First-principles data

r2SCAN meta-GGA gives monoclinic Ba2CdO6H6 (space group P21/c, monoclinic) an energy offset between the first and second valence bands of 0.03 eV.
r2SCAN meta-GGA gives LiBaMg2AlSi3O10F2 (space group P1) an energy offset between the first and second valence bands of 0.04 eV.